Simulation summary

PET-OMat-S (machine-learned potential) predicts that CdPbS2 [No. 12] (remark: doubtful: the cell and its end members may not have kept one structure) has an energy of mixing from PbS and CdS in the Fm-3m structure of 22.81 meV/atom.

r2SCAN+rVV10 gives CdPb3S4 [No. 221] (remark: doubtful: the cell and its end members may not have kept one structure) an energy of mixing from PbS and CdS in the Fm-3m structure of 56.94 meV/atom.